DFT results

- amorphous SiO₂ with 4.1 OH per 100 Å² of surface, MoO2Cl2 adsorbed on a full inhibitor layer of (diethylamino)trimethylsilane (bound by SiMe3(NEt2) + H* → SiC3H9* + C4H11N; 2.8 per nm²), cell footprint 1.45 nm², gas pressure set to 10 Pa: transition-state theory on rev-vdW-DF2//r²SCAN+rVV10 (remark: not checked against measurements; one patch of a glass that a learned potential made; the slab has a lower form; with estimated vibrations) base-10 logarithm of the equilibrium fractional coverage of the intact adsorbate at 400 °C, without reactions -10.5
- interstitial H near the interfaces of the HfO₂/SiO₂/Si(110) structure, 1.7 Å into the amorphous HfO2 from interface 3, the second interface of SiO2 with HfO2, bonded to 1 O at charge +1, bonded to 2 Hf at charge -1: hybrid DFT (HSE06) (remark: one site in one model; one charge is only metastable; this method missed its lab check) thermodynamic transition level ε(0/-1) relative to the Si valence band maximum -0.66 eV, energy from the 0/-1 defect level up to the conduction band minimum of silicon 1.79 eV, (0/-1) charge transition level above the a-HfO₂ VBM 1.98 eV, E_CBM(a-HfO₂) − ε(0/-1) 3.58 eV, (0/-1) charge transition level above the a-SiO₂ VBM 2.58 eV, E_CBM(a-SiO₂) − ε(0/-1) 4.89 eV
- monoclinic hafnium dioxide in #14, Mn at the Hf position, charge -2, spin 5/2, about C1 symmetry, nucleus: O with 2 Hf at 1.98 to 1.99 Å and 1 Mn at 2.24 Å, 2.24 Å from the atom with the most spin: hybrid DFT (HSE06) ¹⁷O HFC principal value Aii (lowest in magnitude) -5.21 MHz, principal component of A(¹⁷O) with the second-largest magnitude -5.50 MHz, principal component of A(¹⁷O) with the largest absolute value -9.44 MHz, core-polarization contribution to the ¹⁷O isotropic hyperfine coupling constant 0.76 MHz
- W in the Σ5 (001) twist grain boundary of FCC Rh, one solute per 0.72 nm² of GB, occupying the most loosely packed Rh site: DFT (r2SCAN) (remark: this method missed its lab check) dopant or impurity segregation energy, bulk Rh substitutional site as zero (negative if trapped) 0.38 eV
- Si–N bond cleavage by aqueous H₂F₃⁻ in the silicon nitride cluster model Si(NH₂)₃-NH₂, plus 3 explicit H2O, etchant conc. 1 M, proceeding associatively: r²SCAN-D4/SMD//B3LYP-D4 (remark: this method missed its lab check; ωB97M-V's Si-N barriers are far below those from measured etch rates) ΔG‡(25 °C, largest rise from reactants or any earlier minimum) 23.9 kJ mol⁻¹, decadic logarithm of the Eyring–Polanyi rate per bond in s⁻¹ at 25 °C with etchant at 1 mol dm⁻³ 8.6
- a single Cu adatom on Cu(100) with Mg in a quarter of its top layer: transition-state theory on RPBE with r²SCAN+rVV10's prefactor (remark: not checked against measurements; the adatom is metastable, as it's lower once it enters or rearranges the surface; the added element's arrangement is assumed; the prefactor is assumed, and may be tenfold off) exchange rate per path with a surface atom at 25 °C 2.5e+08 s⁻¹, exchange rate per path with a surface atom at 100 °C 2e+09 s⁻¹, exchange rate per path with a surface atom at 250 °C 2.2e+10 s⁻¹, exchange rate per path with a surface atom at 400 °C 8e+10 s⁻¹
- a-Ga₂O₃, O atom (bonded to 3 Ga; 3.49 Å from the defect) at an O vacancy (charge +2; the missing O was bonded to 3 Ga; nearest metals Ga at 2.2 Å, Ga at 2.4 Å, Ga at 2.7 Å, Ga at 3.4 Å and Ga at 3.5 Å): DFT (r2SCAN) (remark: not checked against measurements; a learned potential made the glass; without the cell's charged background, about 0.2 eV higher per unit of positive charge; with the core hole its sign may differ) initial-state oxygen 1s core-electron binding energy minus its mean value in the film without defects -0.19 eV, initial-state oxygen 1s core-electron binding energy minus that of the same atom without the defect -0.09 eV
- gas-phase reaction GaF3(PH3) → GaF3 + PH3: PBE0-D3(BJ) reactant Ga-P distance to the leaving group 2.476 Å, total Wiberg-Mayer bond order to the dissociating ligand 0.55, k_rel (relaxed force constant) of the bond undergoing dissociation 75 N/m, Σq_Bader over the atoms of the leaving ligand, reactant state 0.23 e, vertical electronic dissociation energy (unrelaxed fragments) 130 kJ mol⁻¹
- Cr_Mo defect in a free-standing 2H-MoS₂ monolayer: hybrid DFT (HSE06) favored charge state with the Fermi energy at the gap centre 0.00 e, stable charge state, max. 0.00 e, lowest thermodynamically stable charge state -1 e
- V2B3 in Cmcm: PBEsol + Boltzmann transport (remark: the same calculation in r2SCAN missed its lab check) ρph along the a axis at 373 K 16.3 μΩ-cm, ρb(373 K), phonon-limited 20.5 μΩ-cm, phonon-limited electrical resistivity along c at 373 K 12.7 μΩ-cm, direction-averaged phonon-limited resistivity at 373 K 15.9 μΩ-cm
- NiSc in #221: DFT (r2SCAN) (remark: not checked against measurements) ρ₀λ figure of merit in the constant-mean-free-path approximation 7.18 ×10⁻¹⁶ Ω m²
- vapor-phase oxidative addition (OA) step RhCl(PF₃) + SiH₄ → RhH(SiH₃)Cl(PF₃): PW6B95-D3(BJ)//ωB97X-D3(BJ) (remark: the same calculation in ωB97M-V missed its lab check on activation energies) TS enthalpy at 298 K vs. separated reactants (triplet path, step 2 of 2) 47.9 kJ mol⁻¹
- bare NiSi(010), in the setting Pnma, whose b is the shortest axis, W atom (in Cl4W; bonded to 4 Cl, and to Si and 2 Ni of the surface) of reacted WCl6 (split into Cl4W (on Ni and Si) and 2 × Cl (on Si)), coverage 0.89 per nm²: r²SCAN ΔSCF on r²SCAN+rVV10 geometries (remark: its lab check passed, but had no case like this; the thin slab distorts; the surface is metastable, as it has a lower form; its calibration, in a metal, may not carry over; other products may be lower; less sure for a transition metal in a compound) W 4f7/2 XPS peak position on a Fermi-referenced binding-energy scale calibrated with one measured line 32.28 eV
- cubic boron monoarsenide in #216, interstitial Cu, at the chemical-potential limit giving the lowest formation energy, Δμ(Cu) = -0.09 eV (elemental reference): r²SCAN with HSE06 band edges (remark: a lower state may be missing; not checked against measurements) formation energy in the +1 charge state with the Fermi level at the valence band maximum 2.77 eV, formation energy (EF = Eg/2) 3.69 eV
- excess hydrogen atom in a-Ta₂N, single cell, lowest-energy site, Ta neighbors at 1.98, 2.00 and 2.00 Å, no ZPE: DFT (r2SCAN) (remark: not checked against measurements; a learned potential made the glass) absorption energy per atom at the most stable site relative to H₂ gas -0.71 eV
- MoO(OH)(ad) → MoO₂(ad) + H(ad) on β-Mo₂N(001) (Mo/N-terminated): r²SCAN+rVV10//rev-vdW-DF2 (remark: the same calculation in rev-vdW-DF2 missed its lab check) activation energy (Ea) relative to the adsorbed reactant state 1.01 eV
- single Cd atom on freestanding monolayer h-BN with a tetravacancy (one B and its three nearest neighbours missing): r²SCAN+rVV10 (remark: not checked against measurements) barrier to cross the sheet from its landing position 2.37 eV
- wurtzite AlN in P63mc, interstitial N next to interstitial N, charge 0, atom: N with 2 N at 1.26 to 1.39 Å and 2 Al at 1.81 to 2.28 Å, part of the defect: r²SCAN ΔSCF (remark: such values missed their lab check) N 1s BE shift vs. pristine crystal 3.71 eV, initial-state term of ΔEB(N 1s) (defective minus perfect crystal) 3.77 eV, ΔEB(N 1s) due to final-state effects (vs. the pristine host) -0.06 eV
- CuAl2 in I4/mcm, interstitial I, under 1 bar each of HI and H2, if no compound forms: DFT (r2SCAN) (remark: not checked against measurements; the small cell strains the interstitial, raising its energy) common logarithm of the equilibrium I-to-host atom ratio in solid solution at 100 °C -68.7, common logarithm of the equilibrium I-to-host atom ratio in solid solution at 400 °C -40.2, common logarithm of the equilibrium I-to-host atom ratio in solid solution at 800 °C -26.9
- MoF* + H* → Mo* + HF* on an Si-terminated Mo₃Si(110) slab: RPBE//rev-vdW-DF2 (remark: this method puts whole depositions too far uphill) reaction energy E_rxn, non-interacting separate adsorbates 1.42 eV
- bare Si(001)-2×1 surface with one Sn atom occupying the closest equivalent top-layer position that has no bond to the site, reaction SiH3CH3(g) → SiH2CH3* + H* (dissociative adsorption) at the two atoms of one dimer (bare Si and bare Si), A = 2.36 nm² per surface cell: r²SCAN+rVV10 TS distance between the two Si atoms that become bonded 2.80 Å, transition-state interatomic distance of the H–Si bond made in the reaction 1.60 Å, R(Si-H) in the transition-state geometry, bond broken 1.74 Å, lower bound on the TS imaginary frequency 144 1/cm
- BCl₃ on clean α-Al₂O₃(0001), coverage 0.73 per nm², reacted: split into BCl2 (on Al and O) and Cl (on Al), 1 B-Cl bond opened: RPBE-D3//r²SCAN+rVV10 (remark: not checked against measurements; other products may be lower) reactive adsorption energy from the gas (negative if exothermic) -2.74 eV
- an adlayer of acac on Al/Co-terminated CoAl(110), 0.91 nm² cell, acac: acetylacetonate: r²SCAN+rVV10//rev-vdW-DF2 (remark: not checked against measurements; the program warned about an electronic state; the slab's lower magnetic state isn't used) average formation energy ΔE_form per adsorbed species at 2.2 adsorbates/nm², with gaseous CH₄, H₂O and H₂ as references 3.81 eV
- SiCl₂(a) → SiCl(a) + Cl(a) on the Si-terminated (101̄2) face of NbSi₂: r²SCAN+rVV10//rev-vdW-DF2 (remark: the same calculation in rev-vdW-DF2 missed its lab check) activation energy (Ea) relative to the adsorbed reactant state 0.30 eV, energy of the activated complex relative to the reactant in the gas phase -2.04 eV
- wurtzite-type AlN with calcium substituted on 12.5% and hafnium on 12.5% of the cation sites, cell and ions relaxed to zero stress, single Al₃₆Ca₆Hf₆N₄₈ SQS cell: DFT (PBEsol) (remark: the same calculation in r2SCAN+rVV10 missed its lab check) high-frequency dielectric constant perpendicular to the c axis 5.22, extraordinary component of the high-frequency dielectric tensor, E ∥ c 5.50
- an isolated pair of neutral Ar and Re atoms, lowest electronic state found: scalar-relativistic r²SCAN energy of the next electron configuration found above the lowest at 0.35 Å separation 0.45 eV, energy of the next electron configuration found above the lowest at 0.6 Å separation 0.08 eV, energy of the next electron configuration found above the lowest at 0.7 Å separation 0.05 eV, energy of the next electron configuration found above the lowest at 0.9 Å separation 0.22 eV, energy of the next electron configuration found above the lowest at 1 Å separation 0.77 eV, energy of the next electron configuration found above the lowest at 1.1 Å separation 0.83 eV
- PdHf₂H₂ in #139, r2SCAN lattice parameters and atomic positions: r²SCAN + SOC + Boltzmann transport with a constant mean free path (remark: the same calculation in r2SCAN missed its lab check) nH(295 K) from the magnitude of the mean Hall coefficient 5.76 ×10²² cm⁻³, ratio of Hall mobility to mean free path (in nm) at 295 K 1.23 cm²/Vs
- reaction [Cd(OH)(H₂O)₅]⁺ (octahedral, singlet) → [Cd(OH)(H₂O)₄]⁺ (trigonal bipyramidal, singlet) in water, H₂O(l) used to balance the equation: LC-ωPBE-D3(BJ)/SMD//B3LYP-D4 with no outer waters (remark: not checked against measurements) standard Gibbs free energy change at 25 °C -3.9 kJ mol⁻¹
- perovskite SrHfO₃ with 1 Sc_Hf and 1 Nb_Hf substitutions in 8 formula units, lowest-energy config. found, stress = 0, SG P1̄, pseudocubic a ≤ b ≤ c: DFT-LDA (remark: not checked against measurements) a-axis length 4.018 Å, cell length b 4.024 Å, c-axis lattice constant 4.026 Å, V_cell/Z 65.10 Å3, mean bridging-anion bond angle between neighbouring octahedra 156.3 °, maximum deviation of the cell angles from 90° 0.4 °
- Mo (molybdenum) in #229, randomly distributed O interstitials, concentration of 3.0 per 100 host sites: DFT (PBEsol) typical O–O NN distance 4.76 Å, typical nearest-neighbor distance from O to Mo 1.96 Å, typical Mo–Mo NN distance 2.67 Å
- e + RuOI₂ → O + RuI₂+ + 2e (dissociative ionization, gas phase): B2GP-PLYP-D3(BJ)//ωB97X-D3(BJ) (remark: not checked against measurements; a ground state's spin is unsure) Eth (thermochemical, 0 K) 13.62 eV
- breakdown of CNH already adsorbed on cobalt (0001) into NH* and adsorbed C: rev-vdW-DF2 (remark: not checked against measurements) reaction energy E_rxn, non-interacting separate adsorbates -0.28 eV